Computed values

compound & space group & case & functional & result \\
\hline
BiIn2O8Ru & No. 65 & 99Ru Mössbauer effect & r2SCAN & ruthenium isomer shift referenced to metallic ruthenium 0.11 mm/s; nuclear quadrupole coupling constant of ruthenium -1.45 mm/s; EFG Vzz (Ru) -18.7 ×10²¹ V/m²; Ru quadrupolar asymmetry parameter ηQ 0.38 \\
AgCd2InSe4 & No. 121 & - & r2SCAN+rVV10 & hole eff. mass (ab plane) 0.80 m_0; mh* along c 0.53 m_0 \\
C17H11CoN3O4 & No. 7 & - & r2SCAN+rVV10 & ⟨q_Bader⟩(Co) 1.39 e; ⟨q_Bader⟩(C) 0.38 e; ⟨q_Bader⟩(O) -1.25 e; ⟨q_Bader⟩(N) -1.33 e; ⟨q_Bader⟩(H) 0.11 e \\
C3Cr2Er2 & No. 12 & - & r2SCAN & elastic modulus c11 268 GPa; elastic modulus c12 95.8 GPa; elastic modulus c13 108 GPa; elastic modulus c22 272 GPa; elastic modulus c23 105 GPa; elastic modulus c33 301 GPa \\
AsNi4Sb3 & No. 187 & - & r2SCAN & ε″ (interband, 0.5 eV) 74; ε″ (interband, 0.75 eV) 38; ε″ (interband, 1 eV) 31; ε″ (interband, 1.25 eV) 27; ε″ (interband, 1.5 eV) 24; ε″ (interband, 2 eV) 14 \\
Mn(SeO3)2 & P21/c & - & r2SCAN+U & n-type DOS effective mass 2.4 m_0; CB effective density of states at 300 K 9.5e+19 per cm³; splitting between the lowest CB and the next like-spin CB 0.00 eV; separation between the spin-up and spin-down conduction band minima 0.89 eV; hole mass 3.4 m_0; hole density-of-states effective mass 3.3 m_0 \\
Np2Se6Tl3Y & No. 12 & - & r2SCAN+rVV10 & average Bader volume per Tl atom 31.1 Å3; average Bader volume per Y atom 15.5 Å3; average Bader volume per Np atom 22.2 Å3; average Bader volume per Se atom 33.6 Å3 \\
C15 LuRh2 & - & - & r2SCAN & formation enthalpy -0.8 eV/atom \\
C8H4CaO4 & P21/c & - & r2SCAN+rVV10 & mean atomic volume 12 Å^3/atom \\
Ba5La3S8 & No. 166 & - & r2SCAN+rVV10 & EFG Vzz (La) 2.66 ×10²¹ V/m²; La quadrupolar asymmetry parameter ηQ 0.78; unsigned quadrupole coupling constant (QCC) of La 13.2 MHz; maximum lanthanum nuclear quadrupole resonance (NQR) frequency 2.65 MHz \\
Al4CoPtY2 & No. 38 & - & r2SCAN & plasma frequency 3.67 eV; rms band velocity at the Fermi level 4.00 ×10⁵ m/s; figure of merit ρ0λ 16.0 ×10⁻¹⁶ Ω m²; lowest free-carrier plasma energy 2.86 eV; maximum Drude plasma frequency 4.51 eV; electrical resistivity times electron mean free path (ρ·λ) for transport along the best axis 11.2 ×10⁻¹⁶ Ω m² \\
Ba2Se5ZnZr & No. 36 & - & r2SCAN+rVV10 & theoretical band-gap energy 0.9 eV \\